With r²SCAN+rVV10, we obtain for PdTeSe4 (P-1, no. 2) a heat of formation of -0.1 eV per atom.
Calculations on Gd2OS2 (P2_1/c, no. 14) with r2SCAN meta-GGA yield a density ρ of 6.55 g cm⁻³, a decomposition energy (negative if stable) of 4 meV/atom and a cohesive energy per atom of 6.24 eV per atom.
With DFT (PBE), we obtain for Sm2O2Se (P-3m1, no. 164) (remark: 4f levels left out) a calculated minimum direct band gap of 2.59 eV.
With DFT (PBE), we obtain for ZrFe6Co4Zn (P-4m2, no. 115) a heat of formation of -0.1 eV per atom.